{"compound": "NaMnPd2O6", "space_group": "C2/m", "method": "DFT-HSE06", "net moment [μB/atom]": 0.40}
{"compound": "ThGeO4 (thorium germanate)", "space_group": "I4_1/a", "method": "DFT-r2SCAN", "density [g/cm³]": 7.99, "energy above competing phases [meV/atom]": -8, "cohesive energy [eV/atom]": 6.55, "experimental value": "density 8.05 g/cm³ (scheelite (α), X-ray density)"}
{"compound": "URe2C2", "space_group": "P-3m1", "method": "DFT-r2SCAN", "volume [Å³/atom]": 12.6}
{"compound": "Ba2Cu6S5", "space_group": "P-4m2", "method": "DFT-r2SCAN", "net moment [μB/atom]": 0.00}
{"compound": "Cs2CoAlO4", "space_group": "C2", "method": "r²SCAN+U", "energy of formation [eV/atom]": -2.10}
{"compound": "CrSbO3", "space_group": "R3m", "system": "double counting: following, kelvin: 600", "method": "PBEsol+DMFT at 600 K, paramagnetic", "gap of the paramagnet by DMFT [eV]": 2.1, "paramagnet's largest lasting local moment along one axis by DMFT [μB]": 2.9, "largest instantaneous local moment along one axis by DMFT [μB]": 3.05}
{"compound": "RaTe2", "space_group": "C2/c", "method": "DFT-PBEsol", "energy of formation [eV/atom]": -1.10}
{"compound": "CdMnRhO4", "space_group": "Imma", "method": "a study of an altermagnet's splitting in HSE06 (with r²SCAN's k-mesh correction)", "mean altermagnetic splitting in HSE06 [eV]": 0.048}
{"compound": "KSrP", "space_group": "P4/nmm", "method": "DFT-PBE", "volume [Å³/atom]": 36.4}
{"compound": "gamma-lithium aluminate", "method": "DFT-HSE06", "energy of formation [eV/atom]": -2.84, "experimental value": "formation enthalpy -3.0799 eV/atom (γ, 298.15 K, solution calorimetry)"}
{"compound": "BaCaFe4O8", "space_group": "P-31m", "method": "DFT-PBE", "energy of formation [eV/atom]": -1.88}
{"compound": "PbThF6", "space_group": "P21/m", "method": "r²SCAN+rVV10", "net moment [μB/atom]": 0.00}
{"compound": "KNiCrF6", "space_group": "F-43m", "method": "r²SCAN+U", "density [g/cm³]": 3.63, "energy above competing phases [meV/atom]": 18}
{"compound": "Fr2PaOF5", "space_group": "I4mm", "method": "r²SCAN+rVV10", "volume [Å³/atom]": 23.5}
{"compound": "LiLaTe", "space_group": "P6_3/mmc", "method": "DFT-PBE", "net moment [μB/atom]": 0.00}
{"compound": "VO2 (vanadium dioxide)", "space_group": "R-3", "method": "DFT-r2SCAN", "net moment [μB/atom]": 0.00}
{"compound": "TlBiS3", "space_group": "Pnma", "method": "r²SCAN+rVV10", "density [g/cm³]": 6.66, "energy above competing phases [meV/atom]": 96, "cohesive energy [eV/atom]": 3.13}
{"compound": "ordered Se3Br1.5Cl0.5", "space_group": "P1", "system": "start: r²SCAN", "method": "GW (G0W0@r²SCAN)", "computed band gap [eV]": 1.85}
{"compound": "Ni2Al", "space_group": "P-3m1", "method": "DFT-r2SCAN", "net moment [μB/atom]": 0.00}
{"compound": "Pd2GaSn", "space_group": "P6_3/mmc", "method": "DFT-r2SCAN", "energy of formation [eV/atom]": -0.53}
{"compound": "Li9BN4", "space_group": "P2/m", "method": "DFT-r2SCAN", "volume [Å³/atom]": 9.6}
{"compound": "La2CCl2", "space_group": "R-3m", "method": "r²SCAN+rVV10", "volume [Å³/atom]": 26.1}
{"compound": "YbYAs", "space_group": "I4/mmm", "method": "DFT-r2SCAN", "volume [Å³/atom]": 25.7}
{"compound": "U2Ni2Sn", "space_group": "P4/mbm", "method": "DFT-r2SCAN", "energy of formation [eV/atom]": -0.27}
{"compound": "Ta4CoIr(101)", "space_group": "I422", "system": "spin-paired calculation", "method": "DFT-r2SCAN", "surface energy [J/m2]": 2.87}
{"compound": "Rb2AgPtI6", "space_group": "P21/c", "system": "no spin", "method": "r²SCAN+rVV10", "density [g/cm³]": 5.67, "cohesive energy [eV/atom]": 2.76, "states at Fermi level [per eV per atom]": 0.242}
{"compound": "LiCuS", "space_group": "P1", "method": "DFT-HSE06", "computed band gap [eV]": 2.24, "experimental value": "LiCuS (phase not stated): optical gap 2.5 eV (assuming forbidden direct transition, sputtered film, optical transmission and reflection)"}
{"compound": "CsNdZnTe3", "space_group": "Cmcm", "method": "DFT-PBE", "density [g/cm³]": 5.10, "energy above competing phases [meV/atom]": -12, "experimental value": "density 5.45 g/cm³ (orthorhombic, 153 K, calculated from X-ray cell)"}
{"compound": "Cs2WO2F4", "space_group": "C2/m", "method": "r²SCANh", "energy of formation [eV/atom]": -2.76}
{"compound": "YMgCu4", "space_group": "F-43m", "method": "DFT-PBE", "volume [Å³/atom]": 15.8}
{"compound": "Cs2KSrF6", "space_group": "Fm-3m", "method": "DFT-r2SCAN", "largest atomic moment [μB]": 0.16, "magnetisation [T]": 0.05, "size of the spin polarisation at Fermi level [%]": 100, "lead of parallel spins over the best other order [meV per magnetic atom]": 0.0}
{"compound": "Cs2ReCl6 (cesium hexachlororhenate)", "space_group": "Fm-3m", "method": "r²SCAN+rVV10", "computed band gap [eV]": 1.86}